DFT results

Compound, Symmetry, Case, Theory, Remark, Enthalpy with the P3221 phase taken as zero [meV per atom]
simple cubic Se, Pm-3m, at 4 GPa, PBE+D4, doubtful, 41.65